Calculated properties

GdNbO4(110)/P(010) interface | r²SCAN+rVV10 with HSE06 band edges (remark: 4f levels left out) | valence offset (film less substrate) -1.65 eV | conduction offset (film less substrate) 3.15 eV
Fm-3m BaSe(100) on Fm-3m PbS(100) | r²SCAN+rVV10 with HSE06 band edges | valence offset (film less substrate) -1.03 eV | conduction offset (film less substrate) 1.19 eV
Ga2AsP(100) [zincblende (110)]/SrMg2As2(0001) interface | r²SCAN+rVV10 with HSE06 band edges | valence offset (film less substrate) 0.262 eV | conduction offset (film less substrate) 0.164 eV
Na3OCl(110)/trigonal Si3N4(10-10) interface | r²SCAN+rVV10 with HSE06 band edges | valence offset (film less substrate) -0.179 eV | conduction offset (film less substrate) -2.66 eV
La4Ti3O12(0001)/hexagonal MoTe2(0001) interface | r²SCAN+rVV10 with HSE06 band edges | valence offset (film less substrate) -1.03 eV | conduction offset (film less substrate) 2.25 eV
monoclinic Al2O3(100)/GeS(100) interface | r²SCAN+rVV10 with HSE06 band edges | valence offset (film less substrate) -2.78 eV | conduction offset (film less substrate) 2.17 eV
YScO3(001)/BaB2Se6(001) interface | r²SCAN+rVV10 with HSE06 band edges | valence offset (film less substrate) -1.67 eV | conduction offset (film less substrate) 2.04 eV
P-4m2 AlInP2(100) [zincblende (110)] on R3m InSe(0001) | r²SCAN+rVV10 with HSE06 band edges | valence offset (film less substrate) -0.0800 eV | conduction offset (film less substrate) 0.983 eV
InGaP2(100) [zincblende (110)]/cubic HfO2(110) interface | r²SCAN+rVV10 with HSE06 band edges | valence offset (film less substrate) 3.22 eV | conduction offset (film less substrate) -0.436 eV
Rb2S(110)/CuGaSe2(110) interface | r²SCAN+rVV10 with HSE06 band edges | valence offset (film less substrate) -0.690 eV | conduction offset (film less substrate) 0.906 eV
P63/mmc CaIn2P2(0001) on F-43m InP(111)B, fit 2 | r²SCAN+rVV10 with HSE06 band edges | valence offset (film less substrate) 0.588 eV | conduction offset (film less substrate) 0.347 eV
BaTiSi3O9(0001)/CuInSe2(101) interface | r²SCAN+rVV10 with HSE06 band edges | valence offset (film less substrate) -3.51 eV | conduction offset (film less substrate) 0.818 eV
hexagonal CdSe(10-10)/CdTe(110) interface | r²SCAN+rVV10 with HSE06 band edges | valence offset (film less substrate) -0.442 eV | conduction offset (film less substrate) -0.276 eV
AlP(110)/Ba2SnO4(001) interface | r²SCAN+rVV10 with HSE06 band edges | valence offset (film less substrate) 0.918 eV | conduction offset (film less substrate) -1.24 eV
4H SiC(0001)B on P-3m1 CaMg2N2(0001), fit 2 | r²SCAN+rVV10 with HSE06 band edges | valence offset (film less substrate) -0.761 eV | conduction offset (film less substrate) -0.926 eV
Mg2SiO4(010)/BAs(110) interface | r²SCAN+rVV10 with HSE06 band edges | valence offset (film less substrate) -3.99 eV | conduction offset (film less substrate) 1.04 eV